First-principles data

rev-vdW-DF2 gives the band of the antisymmetric N-C stretch of CH3 bonded to N (mixed with the rock of CH3 bonded to N; the lower in wavenumber of 2 such; one mode per cell) at the reacting site after the step SiMe3(NMe2) → SiMe3* + NMe2* on pristine Rh(111) (1.0 nm² cell) (remark: the product may have lower forms) a mean bond length ⟨r⟩ of the stretching bonds of 1.472 Å.
DFT-HSE06 gives the (La(Hf) + Mg(Hf)) complex in HfO2 [No. 29] (in its lowest form at each charge) (remark: the supercell may bias an open shell's anisotropy; its two charges lie on unlike sites or axes; not checked against measurements) a (0/-1) charge transition level above the VBM at -1.5% hydrostatic volume change of 0.950 eV, a (0/-1) charge transition level above the VBM at +1.5% hydrostatic volume change of 0.991 eV, a (0/-1) charge transition level above the VBM at -2% biaxial strain in the (001) plane of 0.979 eV, a (0/-1) charge transition level above the VBM at +2% biaxial strain in the (001) plane of 0.942 eV, a CTL (0/-1) referenced to the valence band edge at -1% strain, uniaxial loading along [100] of 1.077 eV and a CTL (0/-1) referenced to the valence band edge at +1% strain, uniaxial loading along [100] of 0.864 eV.
DFT-HSE06 predicts that Ti(i) in Ge4Se3S [No. 2] (an ordered alloy, with the pure elements as reservoirs) (remark: a lower state may be missing; a hybrid suits this metal reservoir poorly; not checked against measurements) has a formation energy E_f of the defect with charge -1 for a Fermi level at the top of the valence band of 1.53 eV and a formation energy E_f of the defect with charge -2 for a Fermi level at the top of the valence band of 2.99 eV.
DFT-PBEsol predicts that randomly placed interstitial C atoms in Ni2Si [Pnma] (6.2 per 100 lattice sites) has a theoretical density of 7.33 g/cc and a relative volume difference from the pristine crystal with the same number of sites (uncertain by 0.5 percentage points or more) of 5.0 %.
PBE0-D3(BJ) on r²SCAN+rVV10 geometries gives one triplet O2 molecule in non-crystalline ZrO2 (at one cell's lowest site, centred 2.18 Å from the nearest atom of the undisturbed glass, closest contact O to O 2.39 Å) (remark: not checked against measurements; a learned potential made the glass; the search can miss sites where the gas takes an electron or reacts) an incorporation energy relative to the isolated gas species (negative if bound) of 1.10 eV.
harmonic transition-state theory on r²SCAN+rVV10//rev-vdW-DF2 gives WF6* dissociation into WF5* and F* on the Si-terminated (112) surface of tetragonal WSi2 with 6.4 preadsorbed Cl atoms per nm² (1.24 nm² cell) (remark: the same calculation in rev-vdW-DF2 missed its lab check on clean surfaces' barriers; the surface itself rearranges; the layer has a lower arrangement that the search missed; may include a further rebuilding of the surface; may be too fast, as any rise to the separated fragments isn't counted) a log10 of the forward rate constant in s⁻¹ at 200 °C of 7.0, a log10 of the forward rate constant in s⁻¹ at 300 °C of 7.9 and a log10 of the forward rate constant in s⁻¹ at 400 °C of 8.5.
DFT-r2SCAN predicts that an O atom (bonded to 1 Ga and 3 Zn; to 1 Ga and 2 Zn without the defect; 3.87 Å from the defect) at interstitial H (charge -1; as a hydroxyl; nearest metals Zn at 2.4 Å, Zn at 2.5 Å, Zn at 2.6 Å, Zn at 2.6 Å and Ga at 3.2 Å) in amorphous Ga-Zn mixed oxide with a molar Ga-to-Zn ratio of 1:2 (remark: not checked against measurements; a learned potential made the glass; metals trap two of the electrons, and in HSE06 such forms are almost never as stable as charge +1; includes a lasting rearrangement of the glass; without the cell's charged background, about 0.2 eV higher per unit of positive charge; with the core hole its sign may differ) has an initial-state O 1s core-level shift (CLS) from the mean O binding energy in the defect-free film of -0.43 eV and an initial-state O 1s core-level binding energy shift relative to the same atom in the defect-free structure of -0.35 eV.
ωB97M-V/SMD//B3LYP-D4 gives OH⁻-mediated In–P bond scission in the InP model cluster In(OH)2(H2O)-PH2 in water (1 further explicit water, etchant at 1 mol/L, hydrolysis) (remark: this method missed its lab check; the metal has fewer neighbors than in many solids, so may react far more easily than its film; the metal may hold too few waters; with so few waters the barrier may be far off; ωB97M-V's barriers on metals are below measured ones) a Gibbs free energy barrier at 25 °C (largest rise from the reactants or any preceding minimum) of 104.4 kJ mol⁻¹ and a log10 of the per-bond transition state theory rate in s⁻¹ at 25 °C in 1 M etchant of -5.5.